{"formula": "scission of surface-bound B2 to 2 surface-bound B atoms on the Al/Ni termination of NiAl(110)", "xc": "r2SCAN+rVV10//rev-vdW-DF2", "remark": "the same calculation in rev-vdW-DF2 missed its lab check; the surface itself rearranges; the saddle has no imaginary mode on a rigid slab", "reaction barrier measured from the adsorbed reactant [eV]": 1.17}
{"formula": "gaseous WF4(NH2)⁺", "case": "singlet, cation of: amidotetrafluorotungsten", "xc": "ωB97X-D3(BJ)", "Hirshfeld partial charge on tungsten [e]": 1.17, "Hirshfeld atomic charge of each F [e]": -0.09, "net Hirshfeld charge on the amido (NH2) group [e]": 0.19}
{"formula": "non-crystalline InGaZnO4 formed by cooling at 270 kelvin per picosecond", "case": "In atom (bonded to 6 O at 2.09 to 2.59 Å), melt-quench model no. 2, without defects", "xc": "HSE06 on r2SCAN geometries", "remark": "such values missed their lab check, which had only other elements; a learned potential made the glass; the sign means little, as η is near 1", "¹¹⁵In quadrupole coupling C_Q (eQV_zz/h) [MHz]": -253}
{"formula": "amorphous In-Ga-Zn oxide (In:Ga:Zn = 4:2:3)", "case": "In atom (bonded to 4 O; 2.71 Å from the defect) at interstitial H (charge +1; as a hydroxyl; nearest metals Zn at 2.4 Å, In at 2.5 Å, Zn at 2.6 Å, In at 2.7 Å and Ga at 3.0 Å)", "xc": "HSE06 on r2SCAN geometries", "remark": "such values missed their lab check, which had only other elements; a learned potential made the glass; the sign means little, as η is near 1", "¹¹⁵In quadrupole coupling C_Q (eQV_zz/h) [MHz]": -242}
{"formula": "N on O's site in amorphous Ga2O3", "case": "charge 0, with N bonded to Ga at 1.88 Å, Ga at 1.89 Å, Ga at 1.92 Å", "xc": "r²SCAN", "remark": "a learned potential made the glass", "q_Bader of that N [e]": -1.17}
{"formula": "α-cristobalite SiO2(101) surface with 4.9 single silanols/nm²", "case": "etch step (*O)3SiCl + HCl(g) → (*O)2SiCl2 + *OH (HCl breaking the Si-O back bond), supercell cross-section 1.63 nm²", "xc": "HSE06-D3(BJ)//r2SCAN+rVV10", "remark": "r2SCAN+rVV10 missed its lab check on barriers", "E_a (from the adsorbed state) [eV]": 1.72, "ΔE‡ measured from the separated reactants [eV]": 1.36, "backward barrier [eV]": 0.47}
{"formula": "amorphous In-Zn oxide (In:Zn = 1:3)", "case": "O atom (neighbours Zn at 1.97 Å (which has 4 O), Zn at 2.01 Å (4 O), Zn at 2.01 Å (4 O), Zn at 2.07 Å (4 O); 2.76 Å from the defect) at interstitial H (charge -1; as H on metal; nearest metals Zn at 1.6 Å, Zn at 1.9 Å, In at 2.7 Å, Zn at 2.9 Å and Zn at 2.9 Å)", "xc": "LAK ΔSCF on r2SCAN geometries", "remark": "not checked against measurements; a learned potential made the glass; usually not the lowest form at this charge; includes a lasting rearrangement of the glass; without the cell's charged background, about 0.2 eV higher per unit of positive charge", "E_B(O 1s) − ⟨E_B(O 1s, defect-free film)⟩ [eV]": -0.49}
{"formula": "face-centered cubic Rh", "case": "interstitial oxygen (O_i) diffusion, path: the lowest for long-range travel", "xc": "PBEsol", "remark": "this method missed its lab check", "migration volume ΔV_m = ∂E_m/∂P [Å^3]": 0.6, "biaxial strain sensitivity of the activation energy for migration, (111) plane, tension positive, signed minimum over orientations [meV/%]": -138, "maximum ∂E_m/∂ε_biax over orientations, (111) plane, tensile strain positive [meV/%]": 24, "strain derivative of the migration barrier for uniaxial stress along [100] (tensile strain positive) [meV/%]": -4}
{"formula": "hexagonal Zr5CSb3", "sg": "P63/mcm, hexagonal", "case": "at the r2SCAN equilibrium geometry", "xc": "r2SCAN + Boltzmann transport with a constant relaxation time", "remark": "this method missed its lab check on Hall coefficients for a constant mean free path", "ordinary low-field Hall coefficient R_H for B ∥ a at 295 K (negative for electrons) [×10⁻¹⁰ m³/C]": -1.75, "ordinary Hall coefficient R_0 in the low-field limit (T = 295 K, H ∥ c, negative for electrons) [×10⁻¹⁰ m³/C]": -20.8, "295 K ordinary Hall coeff. (low field, avg. over directions, − for electrons, + for holes) [×10⁻¹⁰ m³/C]": -8.08}
{"formula": "diamond cubic Si", "sg": "Fd-3m", "case": "Se on Si's site, charge +2, no free-carrier scattering", "xc": "HSE06 (partly with r2SCAN force constants) + T-matrix and Boltzmann transport", "remark": "the same calculation in r2SCAN missed its lab check on dopants that give free carriers; from a small supercell, whose images affect the defect strongly", "phonon thermal conductivity at 300 K and a defect density of 1 × 10¹⁷ cm⁻³ [W/mK]": 174, "k_L (300 K, defect conc. 1e18 cm⁻³) [W/mK]": 171, "lattice thermal conductivity at 300 K for a defect concentration of 1 × 10¹⁹ cm⁻³ [W/mK]": 151, "lattice thermal conductivity κ_L (300 K, 1e20 defects/cm³) [W/mK]": 93.9, "κ_L at 300 K with 1 × 10²¹ defects/cm³ [W/mK]": 37.9}
{"formula": "reaction XeF3(g) → XeF2(g) + F(g)", "xc": "PBE0-D3(BJ)//ωB97X-D3(BJ)", "remark": "not checked against measurements", "D_0 [eV]": 0.29}
{"formula": "reaction cyclo[C(CH3)CH2CH2CHCH]* → MeCpH* + H* on Ru(0001)", "case": "MeCpH: 1-methylcyclopentadiene", "xc": "harmonic transition-state theory on r2SCAN+rVV10//rev-vdW-DF2", "remark": "the same calculation in rev-vdW-DF2 missed its lab check on barriers", "decadic logarithm of the forward rate coefficient in s⁻¹ at 200 °C": 10.2, "decadic logarithm of the forward rate coefficient in s⁻¹ at 300 °C": 10.8, "decadic logarithm of the forward rate coefficient in s⁻¹ at 400 °C": 11.2, "300 °C reverse rate constant per site at unit coverages, log10(k/s⁻¹)": 5.3}
{"formula": "an isolated pair of neutral Co and As atoms", "case": "lowest electronic state found, spin-unrestricted", "xc": "scalar-relativistic r2SCAN", "⟨S²⟩ at 1.2 Å": 2.01, "⟨S²⟩ at 1.3 Å": 0.00, "⟨S²⟩ at 1.4 Å": 0.00, "⟨S²⟩ at 1.5 Å": 0.00, "⟨S²⟩ at 1.6 Å": 2.10, "⟨S²⟩ at 1.8 Å": 2.31}
{"formula": "O vacancy in the near-interface region of SiO2 on polar-face 4H-SiC", "case": "a-SiO2/4H-SiC(000-1) C-face, interface 2, 5.3 Å into the a-SiO2, site bonded to 2 Si", "xc": "HSE06", "remark": "one site in one model; this method missed its lab check", "Fermi contact coupling of 29Si at the atom carrying the most spin, charge state +1 [MHz]": -1155.6}
{"formula": "reaction of water with Ge(GeH3)3-H (a cluster model for germanium) that breaks the Ge-H bond in aqueous solution", "case": "microsolvated by 3 additional waters, in pure water, direct adduct-free channel", "xc": "PBE0-D3(BJ)/SMD//B3LYP-D4", "remark": "this method missed its lab check; the change with temperature is unreliable; ωB97M-V's barriers for Ge and SiGe are far above those from measured etch rates", "log10(k_Eyring/s⁻¹) per bond at 80 °C in pure water": -16.4, "log10(k_Eyring/s⁻¹) per bond at 160 °C in pure water": -12.6}
{"formula": "isolated system of one neutral silicon atom and one neutral rubidium atom", "case": "lowest-energy electronic solution found, vs. two non-interacting atoms", "xc": "scalar-relativistic Hartree-Fock", "remark": "not checked against measurements", "potential energy of interaction with the atoms 0.5 Å apart [eV]": 1080.3, "potential energy of interaction with the atoms 0.6 Å apart [eV]": 609.6, "potential energy of interaction with the atoms 0.7 Å apart [eV]": 369.0, "potential energy of interaction with the atoms 0.8 Å apart [eV]": 241.0, "potential energy of interaction with the atoms 0.9 Å apart [eV]": 165.4, "potential energy of interaction with the atoms 1 Å apart [eV]": 115.9}
{"formula": "H_i near the a-HfO2/a-InGaZnO4 interface", "case": "1.0 Å inside a-InGaZnO4 from interface 2, coordinated by 1 O (q = +1) or by 1 Hf and 2 Zn (q = -1)", "xc": "HSE06", "remark": "one site in one model", "integrated spin density in charge state -1 [Bohr magnetons]": 0.00, "shortest bond length of the H atom, to Zn, charge state -1 [Å]": 1.723, "IAO charge of the H atom, charge state -1 [e]": -0.56}
{"formula": "clean molybdenum (110) surface", "case": "bis(ethylcyclopentadienyl)ruthenium adsorbed on a full inhibitor layer of pyridine (bound by pyridine → C5H4N* + ½ H2; 4.6 per nm²), less one molecule per cell,, lateral cell area 1.54 nm², under 10 Pa of gas", "xc": "transition-state theory on r2SCAN+rVV10", "remark": "not checked against measurements; with estimated vibrations", "lg θ_eq for molecular adsorption at 250 °C, with no reactions considered": -6.9}
{"formula": "clean GaN(0001)-2×2 with Ga adatoms, strained by −3.0% in its plane", "case": "neutral In atom on Ga's site, periodic surface cell, 0.99 nm²", "xc": "HSE06-D3(BJ)//r2SCAN+rVV10", "remark": "r2SCAN+rVV10 missed its lab check", "segregation energy from the fifth atomic layer to an adatom's place (negative if favourable) [eV]": -1.72, "segregation energy from the fifth atomic layer to the top atomic layer (a site that bears an adatom) (negative if favourable) [eV]": -0.88, "segregation energy from the fifth atomic layer to the top atomic layer (a threefold site) (negative if favourable) [eV]": -0.65, "energy of segregation to atomic layer 3 from atomic layer 5 (negative values favor segregation) [eV]": -0.01}
{"formula": "SiO2-on-GaN heterostructure with (1-100) substrate orientation", "case": "O atom (bonded to 1 Si at 1.59 Å and 1 Ga at 1.79 Å with an angle of 121°; 0.7 Å into the amorphous SiO2 from the interface) in a stack", "xc": "r2SCAN ΔSCF on HSE06 geometries", "remark": "atoms' shifts narrowly missed their lab check; one small model of the interface", "O 1s CLS vs. mean BE inside a-SiO2 [eV]": -1.39}
{"formula": "reaction AlH2(EtCp)* → AlH2* + (EtCp)* on Al-terminated RuAl(100)", "xc": "rev-vdW-DF2", "remark": "this method puts whole depositions too far uphill", "Δ_rE for separately adsorbed species [eV]": 0.19}
{"formula": "gas-phase reaction Ag(EtCp) → Ag + EtCp", "xc": "a collision-limit estimate on ωB97M(2)//PBE0-D3(BJ)", "remark": "not checked against measurements", "log₁₀ of the upper-bound high-pressure-limit rate coefficient in s⁻¹ at 200 °C": 0.4, "log₁₀ of the upper-bound high-pressure-limit rate coefficient in s⁻¹ at 300 °C": 3.2, "log₁₀ of the upper-bound high-pressure-limit rate coefficient in s⁻¹ at 400 °C": 5.2}
{"formula": "Pca2₁ HfO2", "case": "(101)-oriented layer strained biaxially by +1%, whole-crystal polarization flip where former spacer layers turn polar and former polar layers turn into spacers", "xc": "LDA", "remark": "not checked against measurements", "energy barrier for polarization reversal [meV per formula unit]": 111.9, "P_s along c (ΔP/2) [μC/cm²]": 54.6}
{"formula": "3C-SiC", "sg": "F-43m", "case": "Er on Si's site, charge -1, no free-carrier scattering, 1e20 defects/cm³", "xc": "r2SCAN + T-matrix and Boltzmann transport", "remark": "this method missed its lab check on dopants that give free carriers; the defect's scattering is probably a little low", "defect contribution to the mean phonon scattering rate at 2 THz [ns⁻¹]": 5.2, "defect contribution to the mean phonon scattering rate at 3 THz [ns⁻¹]": 430, "defect contribution to the mean phonon scattering rate at 4 THz [ns⁻¹]": 230, "defect contribution to the mean phonon scattering rate at 6 THz [ns⁻¹]": 73, "defect contribution to the mean phonon scattering rate at 8 THz [ns⁻¹]": 95, "defect contribution to the mean phonon scattering rate at 12 THz [ns⁻¹]": 73}